{"formula": "platinum (Pt)", "sg": "Fm3̄m, No. 225", "case": "diffusion of the Ni_Pt-V_Pt complex, path: the lowest for long-range travel", "xc": "RPBE", "remark": "a rival form or path lies close; the same calculation in PBEsol missed its lab check", "migration volume (positive if pressure raises the barrier) [Å³]": 2.2, "slope of the migration barrier with tensile biaxial strain in the (111) plane (minimum over orientations) [meV/%]": -48, "slope of the migration barrier with tensile biaxial strain in the (111) plane (maximum over orientations) [meV/%]": -15, "slope of the migration barrier with tensile strain under uniaxial stress along [100] (minimum over orientations) [meV/%]": -67, "slope of the migration barrier with tensile strain under uniaxial stress along [100] (maximum over orientations) [meV/%]": 25}
{"formula": "beta-trisilicon tetranitride", "case": "Hᵢ–V_N pair, N site with 3 Si ligands, mean bond length 1.74 Å, net spin moment 1 μB when the charge is -1 and 0 μB when it is -2, metastable geometry at charge -1", "xc": "HISS", "remark": "one charge is never the lowest (negative U); this method missed its lab check", "transition level above valence band (-1/-2) [eV]": 3.89, "transition level below conduction band (-1/-2) [eV]": 2.73}
{"formula": "bare Ru(0001)", "case": "band of the O-C stretch of CH3 bonded to O (one mode per cell) at the reacting site before the step OMe* → H2C=O* + H* (earlier: OMe is adsorbed alone), 1.0 nm² cell", "xc": "rev-vdW-DF2", "remark": "not checked against measurements", "infrared intensity (per cell, field normal to the surface) [km/mol]": 50}
{"formula": "clean Mo(110)", "case": "band of the Al-C stretch of CH3 bonded to Al and Mo (mixed with the Mo-C stretch of CH3 bonded to Al and Mo; one mode per cell) at the reacting site after the step AlHMe2 → AlMe2* + H*, simulation cell of 1.1 nm²", "xc": "rev-vdW-DF2", "remark": "the product may have lower forms", "mean length of the stretching bonds [Å]": 2.099}
{"formula": "amorphous multicomponent oxide with In, Ga and Zn cations in a mole ratio of 2:3:1", "case": "O atom (bonded to 2 In and 1 Ga at 1.86 to 2.17 Å), defect-free, melt-quenched sample 7", "xc": "LAK on r²SCAN geometries", "remark": "such values missed their lab check; a learned potential made the glass", "quadrupole coupling C_Q of ¹⁷O [MHz]": 4.28}
{"formula": "ferroelectric orthorhombic hafnium(IV) oxide", "case": "V_O–Y_Hf pair, charge +2, spin 1/2, on the O site with 3 Hf at a mean 2.10 Å, about C1 symmetry, nucleus: O with 3 Hf at 2.03 to 2.18 Å, 4.95 Å from the atom with the most spin", "xc": "r²SCAN on HSE06 geometries", "remark": "the electron may be partly the host's own; in a test radical the isotropic part was over 25% off the all-electron value", "isotropic ¹⁷O hyperfine coupling a [MHz]": -5.39, "axial ¹⁷O hyperfine coupling b (A∥ = a + 2b) [MHz]": -5.28}
{"formula": "amorphous In-Ga-Zn oxide (In:Ga:Zn = 4:1:1)", "case": "Ga atom (bonded to 4 O; 3.43 Å from the defect) at interstitial H (charge -1; as a hydroxyl; nearest metals Zn at 2.4 Å, In at 2.5 Å, Zn at 2.7 Å, In at 2.8 Å and In at 3.0 Å)", "xc": "r2SCAN", "remark": "such values missed their lab check; a learned potential made the glass; it may ionize in a larger cell; metals trap two of the electrons, and in HSE06 such forms are almost never as stable as charge +1", "quadrupole coupling C_Q of ⁷¹Ga [MHz]": 10.9, "field-gradient asymmetry η": 0.60}
{"formula": "reaction 1/2 [Cu(Me-amd)]2(g) + Zn(C2H5)2(g) → Cu(s) + Zn(Me-amd)(C2H5)(g) + 1/2 C2H4(g) + 1/2 C2H6(g)", "case": "Me-amd: N,N'-dimethylacetamidinate", "xc": "optB88-vdW//rev-vdW-DF2", "remark": "this method missed its lab check, putting depositions too far uphill", "electronic reaction energy [eV]": -0.77, "reaction free energy with each gas at 1 bar (200 °C) [eV]": -1.26, "reaction free energy with each gas at 1 bar (300 °C) [eV]": -1.36, "reaction free energy with each gas at 1 bar (400 °C) [eV]": -1.45}
{"formula": "alpha-aluminum(III) oxide", "case": "F_O–C_Al pair, charge +1, spin 1/2, about C1 symmetry, nucleus: O with 1 C at 1.40 Å and 3 Al at 1.98 to 2.19 Å, 1.4 Å from the atom with the most spin", "xc": "PBEsol on HSE06 geometries", "isotropic ¹⁷O hyperfine coupling a [MHz]": -12.8, "axial ¹⁷O hyperfine coupling b (A∥ = a + 2b) [MHz]": -12.9, "quadrupole coupling eQVzz/h of ¹⁷O [MHz]": -8.44, "net spin on the atom (in its Voronoi cell) [electrons]": 0.071}
{"formula": "SiMe3Cl adsorbed on GaN(10-10), with one F on each top Ga and one H on each top N", "case": "molecularly adsorbed at 1.01 per nm²", "xc": "HSE06-D3//r²SCAN+rVV10", "remark": "not checked against measurements; at best metastable, as a reacted form is lower in r2SCAN+rVV10", "adsorption energy (negative if bound) [eV]": -0.72}
{"formula": "beta-gallium sesquioxide", "sg": "C2/m, No. 12", "case": "Nb_Ga, octahedral Ga site, charge state +1, 1 unpaired electron, no phonon–free-carrier scattering, 1×10²⁰ cm⁻³", "xc": "HSE06 (partly with r²SCAN force constants) + T-matrix and Boltzmann transport", "remark": "the same calculation in r2SCAN missed its lab check on dopants that give free carriers; leaves out scattering by the defect's spin or reorientation", "mean phonon-defect scattering rate from the mass change alone (1.5 THz) [ns⁻¹]": 0.052, "mean phonon-defect scattering rate from the mass change alone (2 THz) [ns⁻¹]": 0.21, "mean phonon-defect scattering rate from the mass change alone (3 THz) [ns⁻¹]": 1.6, "mean phonon-defect scattering rate from the mass change alone (4 THz) [ns⁻¹]": 9.7, "mean phonon-defect scattering rate from the mass change alone (6 THz) [ns⁻¹]": 6.3}
{"formula": "wurtzite InN", "sg": "P63mc", "case": "interstitial Pt", "xc": "DD-RSH-CAM", "remark": "a lower state may be missing; a further charge may be stable; this method missed its lab check", "highest stable charge [e]": 2, "lowest stable charge [e]": 0.00}
{"formula": "SiH₂CH₃ on the Si-terminated IrSi(011) surface (axes b < a < c) with a precoverage of 8.9 Cl per nm²", "case": "A = 1.57 nm²", "xc": "RPBE//rev-vdW-DF2", "remark": "the same calculation in rev-vdW-DF2 missed its lab check on clean surfaces", "formation energy (against CH4(g), SiH4(g) and H2(g)) [eV]": 0.47, "change in adsorption energy from the clean surface (positive if weaker) [eV]": 1.05}
{"formula": "TiO2", "sg": "P42/mnm", "case": "rutile-type structure, in shear on (010) along [001], other stresses relaxed", "xc": "r2SCAN", "remark": "past the first instability in r2SCAN", "strain energy (at 3.5% shear strain) [meV/atom]": 5.1, "strain energy (at 7% shear strain) [meV/atom]": 20.3, "strain energy (at 10.5% shear strain) [meV/atom]": 45.3, "strain energy (at 14% shear strain) [meV/atom]": 79.6, "strain energy (at 17.5% shear strain) [meV/atom]": 122.7, "strain energy (at 21% shear strain) [meV/atom]": 173.6}
{"formula": "low quartz (silicon(IV) oxide)", "case": "Liᵢ–C_Si pair, ground-state structure at each charge state q", "xc": "r2SCAN", "remark": "the supercell may bias an open shell's anisotropy; not checked against measurements", "slope of the formation energy with tensile biaxial strain in the (001) plane (charge 0) [meV/%]": -35, "slope of the formation energy with tensile strain under uniaxial stress along [100] (charge 0, minimum over orientations) [meV/%]": -48, "slope of the formation energy with tensile strain under uniaxial stress along [100] (charge 0, maximum over orientations) [meV/%]": 10}
{"formula": "monoclinic ZrO2", "sg": "P21/c", "case": "C on O's site, on the O site with 3 Zr neighbours at a mean 2.09 Å, net spin 1 μB at charge +5 and 0 μB at charge +4, in a metastable form at charge +5", "xc": "HSE06", "remark": "it has rearranged away from the named sites; one charge is never the lowest (negative U)", "transition level above valence band (+5/+4) [eV]": 1.43, "transition level below conduction band (+5/+4) [eV]": 3.86}
{"formula": "nickel (Ni)", "sg": "Fm3̄m, No. 225", "case": "freestanding (110) thin film (t = 0.73 nm), thickness of 6 atomic planes", "xc": "PBEsol", "remark": "this method missed its lab check on elements' work functions", "work function [eV]": 4.58}
{"formula": "amorphous In-Ga oxide (In:Ga = 1:2)", "case": "O atom (bonded to 1 In and 2 Ga; 3.11 Å from the defect) at interstitial H (charge +1; as a hydroxyl; nearest metals Ga at 2.5 Å, In at 2.9 Å, In at 2.9 Å, Ga at 3.0 Å and Ga at 3.2 Å)", "xc": "HSE06 on r²SCAN geometries", "remark": "such values missed their lab check; a learned potential made the glass; the structure isn't a minimum in HSE06", "quadrupole coupling C_Q of ¹⁷O [MHz]": 4.13}
{"formula": "aqueous SiF₃-OSiH₃ + H₂O₂ reaction (Si–O cleaved, etchant O–O bond preserved, SiO₂ cluster model)", "case": "with 3 extra explicit water molecules and 1 M etchant, via an associative route", "xc": "PBE0-D3(BJ)/SMD//B3LYP-D4", "remark": "this method missed its lab check; the change with temperature is unreliable", "log10 of the Eyring rate per bond in s⁻¹ (80 °C, 1 mol/L of etchant)": 1.7}
{"formula": "cubic Y2O3", "sg": "Ia-3", "case": "Hf on Y's site next to a vacancy of Y, charge -1, spin 1/2, on the Y site with 6 O at a mean 2.28 Å and the Y site with 6 O at a mean 2.28 Å, about C1 symmetry, nucleus: O with 4 Y at 2.27 to 2.37 Å, 2.76 Å from the atom with the most spin", "xc": "r²SCAN on HSE06 geometries", "remark": "this charge is never the stable one", "quadrupole coupling eQVzz/h of ¹⁷O [MHz]": -0.81, "net spin on the atom (in its Voronoi cell) [electrons]": 0.064}
{"formula": "a-InZnO (In:Zn = 2:1)", "case": "O atom (bonded to 3 In at 2.06 to 2.15 Å), defect-free, melt-quenched sample 7", "xc": "LAK on r²SCAN geometries", "remark": "such values missed their lab check; a learned potential made the glass", "quadrupole coupling C_Q of ¹⁷O [MHz]": 3.70}
{"formula": "titanium(III) nitride (TiN)", "sg": "Fm3̄m, No. 225", "case": "random distribution of Ta on the Ti sublattice, defect-to-lattice-site ratio 12.0:100, corresponding to 24% of the titanium positions", "xc": "PBEsol", "density [g/cm³]": 8.08, "volume change from the perfect crystal with as many sites (uncertain by 0.5 points or more) [%]": 3.3}
{"formula": "(100)-oriented Si₀.₅Ge₀.₅ with a bare surface (tilted dimers, p(2×2) superstructure)", "case": "F atom (in F3S; bonded to S; F-S 1.75 Å; one of 2 alike) of reacted SF6 (split into F3S (on Ge), F (on Ge) and 2 × F (on Si)), areal coverage of 0.82 per square nanometer", "xc": "r²SCAN+rVV10", "remark": "one random arrangement of the alloy; other products may be lower", "height above the adsorbate-free surface's top heavy atom [Å]": 0.8}
{"formula": "shorted capacitor of polar (Pca21) Hf0.5Zr0.5O2 (001) on Ti-ended TiN(111) and under Nb-ended NbN(111)", "case": "8 cation planes thick, ordered alloy, rock-salt TiN and rock-salt NbN strained to fit the film, abrupt single-domain model, polarization counted from cubic fluorite, polarized away from the top interface", "xc": "TASK on r²SCAN+rVV10 geometries", "remark": "the same calculation in HSE06 missed its lab check; an electrode reconstructed; the film became distorted at an interface", "electron barrier (interface that the polarization points away from) [eV]": 1.23, "electron barrier (interface that the polarization points toward) [eV]": 0.51, "hole barrier (interface that the polarization points away from) [eV]": 4.08, "hole barrier (interface that the polarization points toward) [eV]": 4.80}